Formula, Symmetry, Case, Functional, Remark, Defect formation energy [eV]
ordered In0.75Ga0.25P, "P3m1, no. 156", "neutral P-site vacancy (VP) (site 3 of 8), 48-atom supercell, referenced to the pure elements", MACE-MPA-0 (machine-learned potential), -, 2.72
Au3 Cd1, "Pm-3m, no. 221", "neutral Cd-site vacancy (VCd), supercell size: 32 atoms, chemical potential limit: Cd-rich", PBE, doubtful, 0.80